## K4Ti5(CN2)10 (C2/m), double counting: fixed, bands: pbesol, kelvin: 600
PBEsol+DMFT at 600 K with a fixed double counting results
percentage of magnetic-ion-derived states at the poorer edge of the DMFT gap Eg, reported as 0 if Eg is zero or set by a wide band: 0.00 %

## RaRbAs (Pnma, orthorhombic)
r2SCAN meta-GGA results
G-modulus: 8 GPa
Young's modulus (Y): 22 GPa

## AlRu₄Fe₂Ge (R3̄m, rhombohedral)
r2SCAN meta-GGA results
enthalpy of formation: -0.32 eV/atom

## W₂Cr₂InO₃F₉ (R32, rhombohedral)
r2SCAN+U results
enthalpy of formation: -2.45 eV/atom

## TiGeNbTe₄ (Cm, monoclinic)
r2SCAN+rVV10 results
largest local moment: 0.79 μB
net magnetization: 0.00 T
magnitude of the spin polarization at the Fermi level: 0.00 %
energy of the lowest non-ferromagnetic order relative to the ferromagnetic state: -42 meV per magnetic atom

## BiMg₃As₂P (Pnma, orthorhombic)
r2SCAN+rVV10 results
V/N: 24.9 Å³ per atom

## Co2Ni6Cu2H5 (Cmmm)
r2SCAN meta-GGA results
mass density: 8.13 g/cc
decomposition energy ΔEd (compound minus competing phases): 31 meV per atom
cohesive energy (E_coh): 3.77 eV/atom
Fermi-level density of states: 0.44 per eV per atom

## HfCoS₃ (C2/m, monoclinic)
r2SCAN+rVV10 results
theoretical minimum direct energy gap: 0.64 eV

## V₃O₄ (I4₁md, tetragonal)
HSE06 hybrid DFT results
HSE06-calculated average altermagnetic (AM) splitting of opposite-spin bands: 0.053 eV

## CoAl3O6 (R-3)
r2SCAN meta-GGA results
G-modulus: 161 GPa
Young's modulus (Y): 401 GPa

## CoY₂LiC₂ (P4₂/mnm, tetragonal)
r2SCAN meta-GGA results
G-modulus: 41 GPa
Young's modulus (Y): 107 GPa

## Sr2Y2O5 (P21/m)
r2SCAN meta-GGA results
mass density: 5.20 g/cc
cohesive energy (E_coh): 6.33 eV/atom

## baddeleyite-type TiO₂ (P2₁/c, monoclinic)
HSE06 hybrid DFT results
theoretical minimum direct energy gap: 3.93 eV
lab value: TiO2 (anatase, I41/amd): smallest direct gap 3.5 eV

## Mg2V3O8 (P63mc)
r2SCAN+U results
remark: the magnetic order is undecided
magnetic moment per atom: 0.23 μ_B/atom

## Al₂NiO₄ (I4̄2d, tetragonal)
r2SCAN meta-GGA results
largest local moment: 1.63 μB
net magnetization: 0.00 T
energy of the lowest non-ferromagnetic order relative to the ferromagnetic state: -6 meV per magnetic atom

## Mo₂ZrO₆ (P2₁/c, monoclinic)
r2SCAN+rVV10 results
mass density: 6.26 g/cc
decomposition energy ΔEd (compound minus competing phases): 21 meV per atom
cohesive energy (E_coh): 6.58 eV/atom
Fermi-level density of states: 0.11 per eV per atom